Computed values

clean (110) surface of molybdenum, Mo(CO)6 adsorbed on a full inhibitor layer of pyridine (bound by pyridine → C5H4N* + ½ H2; 4.6 per nm²), slab cell with a surface area of 1.54 nm² by transition-state theory on r2SCAN+rVV10 (remark: not checked against measurements; with estimated vibrations) => log10 k_des (k_des in s⁻¹) for desorption of the intact molecule at 150 °C 12.5
amorphous Al₂O₃ surface bearing 7.2 OH groups per nm², MoF6 adsorbed on a full inhibitor layer of acetic acid (bound by AcOH + OH* → C2H3O2* + H2O; 5.4 per nm²), slab cell with a surface area of 1.11 nm² by transition-state theory on r2SCAN+rVV10 (remark: not checked against measurements; one patch of a glass that a learned potential made; the reference layer relaxed to a lower form; the slab has a lower form; with estimated vibrations) => log10 k_des (k_des in s⁻¹) for desorption of the intact molecule at 250 °C 12.5